DFT results

We ran HSE06 ΔSCF on r2SCAN+rVV10 geometries on a surface Zn atom (bonded to 4 O, and to O of the adsorbate; 1.1 Å below the adsorbate-free surface's top heavy atom; one of 2 alike) beside the adsorbed product of the step OH* + MeOH → OMe* + H2O on hydroxylated wz-ZnO(0001) (5.6 μ-OH nm⁻²) (coverage 0.92 × 10¹⁴ cm⁻²) (remark: the slab has an unscreened polarization field; the slab's own field lowers the top's lines by roughly 0.2 eV against the substrate's; the product may have lower forms) and found that its ΔBE(Zn 2p3/2) vs. the substrate peak is 0.51 eV.